First-principles data

r2SCAN+rVV10 predicts that a surface Ga atom (bonded to 3 N, and to Cl of the adsorbate; 0.1 Å below the adsorbate-free surface's top heavy atom; one of 2 alike) beside intact adsorbed ZrCl4 on bare (10$\bar{1}$0) face of GaN (coverage = 1.01/nm2) has a smallest bond length d(Ga–N) of 1.89 Å, a d$_{max}$(Ga–N) of 1.95 Å and a Ga–Cl bond length to the adsorbate of 2.34 Å.